First-principles data

MgPdGa in #62
functional: PBEsol
remark: without LO-TO splitting
top zone-centre optical mode: 277 cm⁻¹

LaPdSn₂ in #63, (100) facet, 4.5 Å thick layer
functional: HISS
density of electronic states g(E) within roughly 0.2 eV on either side of the Fermi level: 0.453 states/eV per atom

Sc₃CoCu₂ in #123, (101) facet, 9.0 Å thick layer
functional: HSE06
remark: doubtful: it includes the strain energy of another functional's geometry
surface formation energy: 1.84 J m-2

Sn₄Ge₄SeSTe₆ in #8
functional: r²SCAN+rVV10
density: 5.940 g/cm³
average nearest-neighbour interatomic distance: 2.689 Å
lattice constant a: 9.391 Å
b-axis lattice constant: 8.337 Å
c-axis length: 12.54 Å
lattice angle β of the conventional cell: 110.8 degrees